ordered Mg0.5Hg0.5Se (space group #115), +3.6% (001) biaxial strain / PET-OMat-S (machine-learned potential) / cell volume per atom 29 Å3/atom
SbTe2Se3 (space group #6) / r2SCAN+SOC / cell volume per atom 29 Å3/atom